Simulation summary

DFT-r2SCAN predicts that Al6HfSc5 (Immm) has a formation energy per atom of -0.43 eV atom⁻¹.
r²SCAN+rVV10 predicts that CuSrBa (Pm) has a formation energy per atom of 0.03 eV atom⁻¹.
DFT-r2SCAN predicts that ErOs2 (P63/mmc) has a formation energy per atom of -0.41 eV atom⁻¹.
DFT-r2SCAN predicts that VHf4N4 (I4/m) has a formation energy per atom of -1.62 eV atom⁻¹.
r²SCAN+rVV10 predicts that Ti2Rb2Se5 (C2/c) has a formation energy per atom of -1.38 eV atom⁻¹.
DFT-r2SCAN predicts that Pd5ScCa4 (P4/mmm) has a formation energy per atom of -0.71 eV atom⁻¹.
DFT-r2SCAN predicts that Au9Zn4 (I4/m) has a formation energy per atom of -0.16 eV atom⁻¹.
DFT-r2SCAN predicts that Ca6ZnGa5 (Cmmm) has a formation energy per atom of -0.44 eV atom⁻¹.
r²SCAN+rVV10 predicts that C6H19N7O4 (P-1) has a formation energy per atom of -0.49 eV atom⁻¹.
r²SCAN+U gives FeS2O8 (P1) a formation energy per atom of -1.36 eV atom⁻¹.
DFT-r2SCAN gives UCr2K2S6 (C2/m) a formation energy per atom of -1.44 eV atom⁻¹.
DFT-r2SCAN predicts that Al3ZnLa3Ge2 (P-62m) has a formation energy per atom of -0.65 eV atom⁻¹.
DFT-r2SCAN gives Sr3SeF3 (R-3) a formation energy per atom of -3.33 eV atom⁻¹.
DFT-r2SCAN gives GaInCaBa (F-43m) a formation energy per atom of -0.43 eV atom⁻¹.
DFT-r2SCAN gives Y2Pd4CuAs3 (P-4m2) a formation energy per atom of -0.82 eV atom⁻¹.
DFT-r2SCAN predicts that Au2Sr3Ba2 (C2/m) has a formation energy per atom of -0.49 eV atom⁻¹.
DFT-r2SCAN gives Ga6Mg2Ca (Immm) a formation energy per atom of -0.29 eV atom⁻¹.
DFT-r2SCAN predicts that CuRh2 (P-3m1) has a formation energy per atom of 0.05 eV atom⁻¹.
DFT-r2SCAN predicts that Al2GaAg5 (Immm) has a formation energy per atom of 0.04 eV atom⁻¹.
DFT-r2SCAN predicts that MgBa2PoO6 (Fm-3m) has a formation energy per atom of -2.29 eV atom⁻¹.
DFT-r2SCAN predicts that Sn4GaCu3La2 (P-4m2) has a formation energy per atom of -0.48 eV atom⁻¹.
r²SCAN+rVV10 predicts that C12H8CuIN2 (P-1) has a formation energy per atom of 0.00 eV atom⁻¹.
DFT-r2SCAN gives TcAgNa2F8 (Cmmm) a formation energy per atom of -2.41 eV atom⁻¹.
DFT-r2SCAN predicts that Sn2Au3Ge2 (C2/m) has a formation energy per atom of 0.04 eV atom⁻¹.